DFT results

| formula | space group | system | method | remark | result | observed |
|---|---|---|---|---|---|---|
| osmium monosilicide (OsSi) | Pm-3m, no. 221 | - | DFT (LDA) | - | enthalpy of formation -0.39 eV atom⁻¹ | OsSi (P213): formation enthalpy -65.2 kJ/mol (298 K) |
| Pb<sub>5</sub>C<sub>2</sub>Ge<sub>2</sub>Sn | R3m, no. 160 | - | rSCAN | - | density of states within about 0.2 eV of the Fermi energy 0.377 states/eV per atom | - |
| ordered Zn<sub>0.5</sub>Cd<sub>0.5</sub>SnO<sub>3</sub> | R3, no. 146 | - | DFT-PBEsol | - | calculated band gap 1.03 eV | - |
| MoReSn<sub>2</sub>S<sub>8</sub> | P3m1, no. 156 | +1.2% [11-20] uniaxial strain | rev-vdW-DF2 | - | density of states within about 0.4 eV of the Fermi energy 0.232 states/eV per atom | - |
| GaBP<sub>2</sub> | R3m, no. 160 | -4.5% (0001) biaxial strain | DFT-r2SCAN | - | strain component in the direction normal to (0001) 1.595 % | - |
| TiNbC<sub>2</sub> | P-6m2, no. 187 | - | PET-OMat-S (machine-learned potential) | without LO-TO splitting | highest-frequency Γ mode without LO–TO splitting 654 cm⁻¹ | - |
| LuAl3O6 | R3 | - | DFT-r2SCAN | - | elastic Debye temperature θ<sub>D</sub> 673.3 K | - |
| ordered Ta<sub>0.25</sub>Nb<sub>0.75</sub>N | P-6m2, no. 187 | +0.75% (0001) biaxial strain | DFT-PBE | - | a-axis length 2.980 Å; unit-cell parameter c 11.52 Å; density 9.670 g/cm³; mean distance to the closest neighbouring atom 2.241 Å; minimum distance from Ta to its nearest neighbors 2.239 Å; d<sub>max</sub> from Ta to its first coordination shell 2.239 Å | - |